First-principles data

Na<sub>6</sub>Ga<sub>3</sub>Al<sub>3</sub>Te<sub>4</sub>O<sub>24</sub> (I-43d) by HSE06 → calculated minimum direct band gap 4.41 eV
LaReO4(CO3) (Iba2) by HSE06 → calculated minimum direct band gap 4.78 eV
zinc titanium oxide (Zn<sub>2</sub>Ti<sub>5</sub>O<sub>12</sub>) (C2/m) by HSE06 → calculated minimum direct band gap 4.35 eV
Ga4O5 (C2/c) by HSE06 → calculated minimum direct band gap 3.81 eV, calculated density 4.58 g/cm³